DFT results

When HfFePtSi2 (No. 119) is calculated with DFT-PBEsol, the electronic density of states near the Fermi level (within about 0.2 eV) is 0.439 states/eV per atom, the Voigt–Reuss–Hill shear modulus is 97.59 GPa, the VRH Young's modulus is 253.3 GPa, the single-crystal elastic constant C11 is 311.5 GPa, the single-crystal elastic constant C12 is 157.5 GPa and the single-crystal elastic constant C13 is 142.1 GPa. We ran optPBE-vdW on Co3Zn2Ga (No. 164) and found that its electronic density of states near the Fermi level (within about 0.2 eV) is 0.956 states/eV per atom. When Ti4PbSn (P-6m2) is calculated with LAK, the electronic density of states near the Fermi level (within about 0.2 eV) is 0.527 states/eV per atom. When Ti5CN4 (No. 166) is calculated with DFT-PBEsol, the electronic density of states near the Fermi level (within about 0.2 eV) is 0.380 states/eV per atom. We ran DFT (LDA) on HfNbPtS6 (No. 156) (uniaxial [11-20] strain of -1%) and found that its electronic density of states near the Fermi level (within about 0.2 eV) is 0.279 states/eV per atom. We ran optB86b-vdW on NbHf2Te3SSe2 (No. 8) and found that its electronic density of states near the Fermi level (within about 0.2 eV) is 0.456 states/eV per atom. When Ti3Te4 (No. 12) (pressure: 4.5 GPa) is calculated with DFT-PBEsol (remark: doubtful: the average over energy may be far from the value at the Fermi level itself, and can even change the other way), the electronic density of states near the Fermi level (within about 0.2 eV) is 0.705 states/eV per atom. We ran DFT-PBEsol on MnFe2Al3 (No. 123) and found that its electronic density of states near the Fermi level (within about 0.2 eV) is 0.963 states/eV per atom, its degree of spin polarisation around E_F is -68.51 %, its Voigt–Reuss–Hill shear modulus is 100.3 GPa, its VRH Young's modulus is 252.9 GPa, its single-crystal elastic constant C11 is 257.8 GPa and its single-crystal elastic constant C12 is 131.6 GPa. We ran mTASK on SrCd5Bi4 (P-3m1) and found that its electronic density of states near the Fermi level (within about 0.2 eV) is 0.193 states/eV per atom. We ran LDA (VWN) on AuIn8 (No. 139) and found that its electronic density of states near the Fermi level (within about 0.2 eV) is 0.440 states/eV per atom. When Au5Ni4 (C2/m) is calculated with BLYP, the electronic density of states near the Fermi level (within about 0.2 eV) is 1.208 states/eV per atom and the maximum spin magnetic moment on a single atom is 0.327 Bohr magnetons. We ran HSE12s on Nb3B4 (No. 71) (under biaxial strain of +2% in the (100) plane, other dimensions fixed) and found that its electronic density of states near the Fermi level (within about 0.2 eV) is 0.274 states/eV per atom, its strain energy per atom is 18.35 meV atom⁻¹ and its mean in-plane stress (negative in compression) is 13.55 GPa. We ran WC on Ru3Ni2Cu (No. 99) and found that its electronic density of states near the Fermi level (within about 0.2 eV) is 1.247 states/eV per atom. When CaNiPH (P63mc) is calculated with WC, the electronic density of states near the Fermi level (within about 0.2 eV) is 0.816 states/eV per atom. When BaNbF6 (No. 225) is calculated with WC (remark: doubtful: the average over energy may be far from the value at the Fermi level itself, and can even change the other way), the electronic density of states near the Fermi level (within about 0.2 eV) is 1.799 states/eV per atom. When CdMnSi (P4/nmm) is calculated with DFT (LDA) (remark: not the ground state), the electronic density of states near the Fermi level (within about 0.2 eV) is 0.777 states/eV per atom, the degree of spin polarisation around E_F is -31.04 % and the maximum spin magnetic moment on a single atom is 1.923 Bohr magnetons.